Simulation summary

Crystal & Symmetry & Method & Result \\
\hline
rhombohedral BaSnTe$_{2}$ & R$\bar{3}$m, no. 166 & PET-MAD-S 1.6 (machine-learned potential) & isotropic shear modulus μ (Hill approximation) 20.23 GPa; E$_{Hill}$ 50.86 GPa; C11 58.31 GPa; C12 16.30 GPa; C13 27.64 GPa; C33 55.02 GPa \\
Ca2MgAsSb & Cmc21 & SevenNet-0 (machine-learned potential) & isotropic shear modulus μ (Hill approximation) 15.30 GPa; E$_{Hill}$ 40.17 GPa; Hill-averaged Poisson ratio 0.313; longitudinal wave velocity of the polycrystalline aggregate 3.987 km s⁻¹; isotropic aggregate V$_{S}$ 2.079 km s⁻¹; Debye temperature (elastic) 227.4 K \\